Simulation summary

compound & case & method & mean polar displacement of the anions from their fluorite sites [Å] \\
\hline
noncentrosymmetric orthorhombic Pca2₁ polymorph of Hf$_{0.5}$Zr$_{0.5}$O$_{2}$ & (011) film, -1% epitaxial strain, one Hf$_{16}$Zr$_{16}$O$_{64}$ SQS supercell & r²SCAN+rVV10 & 0.292 \\
Be-doped polar orthorhombic Hf$_{0.5}$Zr$_{0.5}$O$_{2}$ (Pca2₁) with Be on 3.12% of cation sites and charge-compensating vacancies on 1.56% of O sites & (111) film, 0% epitaxial strain, one Zr$_{16}$Hf$_{15}$BeO$_{63}$ SQS supercell & r²SCAN+rVV10 & 0.234 \\